DFT results

compound & space group & case & method & principal component of A(¹⁴N) with the smallest absolute value [MHz] & ¹⁴N A-tensor eigenvalue of intermediate magnitude [MHz] & ¹⁴N HFC tensor principal value of greatest magnitude [MHz] & core polarisation term of the ¹⁴N isotropic HFCC [MHz] \\
\hline
β-Si3N4 & P63/m & Au on Si's site, charge -2, spin 1/2, about C1 symmetry, nucleus: N with 2 Si at 1.66 to 1.67 Å and 1 Au at 2.09 Å, 2.09 Å from the atom with the most spin & hybrid DFT (HSE06) & 39.4 & 40.0 & 78.6 & -12.4 \\